Computed values

Cd4S2SeTe (space group Cm, no. 8) by DFT-PBEsol → computed direct band gap 0.398 eV
InB7N8 (space group Cmm2, no. 35), under an applied pressure of 8 GPa by HSE06@PBE → computed direct band gap 4.043 eV
Ca2AlTaO6 (space group P4/mmm) by HSEsol → computed direct band gap 3.609 eV
barium strontium hafnium oxide (BaSrHf2O6) (space group P4/mmm, no. 123), biaxial ε_∥ = +2%, (001) plane by WC → computed direct band gap 3.624 eV